Formula; Case; Functional; Remark; Result
[MoF(H₂O)₅]²⁺ + F⁻ = [MoF₂(H₂O)₄]⁺ + H₂O in aqueous solution; -; r2SCAN-D4/SMD//B3LYP-D4 with 12 explicit outer waters; "the same calculation in ωB97M-V/SMD missed its lab check; the method's mean absolute error on like measurements is 1.9 log units"; log stability constant (log₁₀ K) at 25 °C 2.7
the reaction CH2NH2* → CH2NH* + H* on Si-terminated ZrSi2(021) (axes c < a < b); -; harmonic transition-state theory on RPBE//rev-vdW-DF2; -; "log10 k_f(200 °C) in s⁻¹ 0.7; log10 k_f(300 °C) in s⁻¹ 2.9; log10 k_f(400 °C) in s⁻¹ 4.4; base-10 logarithm of the per-site reverse rate constant in s⁻¹ at 300 °C and unit coverages 3.6"
bare α-Al2O3(0001); band of the Hf-Cl stretch of Cl bonded to Hf (one mode per cell) at the reacting site after the step HfCl4 → HfCl3* + Cl*, 1.4 nm² cell; r2SCAN+rVV10; "such values missed their lab check in r2SCAN+rVV10; the product may have lower forms; less sure, as it couples to atoms that were held"; ω_harm 379 cm-1
reaction Ru(EtCp)(dmpd)* → Ru(CH3C(CH)CHC(CH2)CH3)(EtCp)* + H* on Ru(0001) precovered with 0.6 dmpd per nm²; 1.59 nm² cell, dmpd: 2,4-dimethylpentadienyl; RPBE//rev-vdW-DF2; the reactant is unbound in this method, so this means little; forward activation barrier from the adsorbed reactant 1.87 eV